First-principles data

crystal & system & method & remark & result \\
\hline
a 3-atom Ta cluster on Si(100)-(2×1), with one H on each dimer atom & lowest form found, including any reaction with the surface & r2SCAN+rVV10 & this method missed its lab check; it reacts with the surface, and a lower structure may well be missing & energy gain per atom on clustering of isolated adatoms (positive if clustering is favorable) 1.53 eV; E/atom above the bulk metal 1.86 eV; cohesive energy per atom of the adsorbed cluster, including its bonding to the surface, vs. free atoms (positive = bound) 6.45 eV \\
Rh2 cluster adsorbed on clean AlN(10-10) & lowest-lying isomer found, unreacted with the support & r2SCAN+rVV10 & this method missed its lab check & energy gain per atom on clustering of isolated adatoms (positive if clustering is favorable) 0.50 eV; binding energy of one atom to the rest of the adsorbed cluster, relative to an isolated adatom (positive if bound) 1.00 eV; E/atom above the bulk metal 1.92 eV; cohesive energy per atom of the adsorbed cluster, including its bonding to the surface, vs. free atoms (positive = bound) 3.87 eV \\
a 5-atom Au cluster on bare monoclinic HfO2(-111) & lowest form found, unreacted with the surface & r2SCAN+rVV10 & this method missed its lab check; rests on an intact structure that is metastable against reacting with the surface & energy gain per atom on clustering of isolated adatoms (positive if clustering is favorable) 1.12 eV; binding energy of one atom to the rest of the adsorbed cluster, relative to an isolated adatom (positive if bound) 0.86 eV; E/atom above the bulk metal 1.21 eV; cohesive energy per atom of the adsorbed cluster, including its bonding to the surface, vs. free atoms (positive = bound) 2.61 eV; ΔE of fission into supported clusters of size 3 and 2 0.79 eV \\
W 3-atom cluster on α-cristobalite SiO₂(101) with 4.9 Cl per square nanometre & lowest-lying isomer found, unreacted with the support & rev-vdW-DF2 & the same calculation in r2SCAN+rVV10 missed its lab check; rests on an intact structure that is metastable against reacting with the surface & energy gain per atom on clustering of isolated adatoms (positive if clustering is favorable) 3.51 eV; binding energy of one atom to the rest of the adsorbed cluster, relative to an isolated adatom (positive if bound) 5.35 eV; E/atom above the bulk metal 4.91 eV; cohesive energy per atom of the adsorbed cluster, including its bonding to the surface, vs. free atoms (positive = bound) 3.82 eV \\